First-principles data

| Formula | Symmetry | Case | Functional | Result |
|---|---|---|---|---|
| TiSnTaS6 | P3m1 | - | HSE06+D3(BJ) | calculated energy gap 0.0 eV |
| Pb2SnSTe2 | I4/mmm | under an applied pressure of 4.5 GPa | hybrid DFT (HSE06) | ΔV/V0 -8.031 % |